First-principles data

formula	case	method	remark	mean O 1s ΔBE (initial state, same atoms, defective minus defect-free) [eV]
InGaZnO<sub>4</sub> in a low-density amorphous state at 4.75 g/cm³	12 non-hydroxyl O atoms (those within 4 Å of the defect) at interstitial H (charge -1; as a hydroxyl; nearest metals In at 2.7 Å, In at 2.8 Å, In at 2.8 Å, Ga at 2.8 Å and Ga at 2.9 Å)	r²SCAN	not checked against measurements; a learned potential made the glass; it may ionize in a larger cell; metals trap two of the electrons, and in HSE06 such forms are almost never as stable as charge +1; includes a lasting rearrangement of the glass; without the cell's charged background, about 0.2 eV higher per unit of positive charge	0.04